Ca2MgS3 (P-3m1) / GW (G₀W₀@r²SCAN) / calculated direct band gap: 5.42 eV / Z_VBM: 0.78 / spectral weight of the quasiparticle peak at the CBM: 0.82
CaNpP₂ (R3̄m, #166) / DFT (r2SCAN) / distance between the nearest neptunium and phosphorus atoms: 2.81 Å / distance between the nearest calcium and phosphorus atoms: 2.97 Å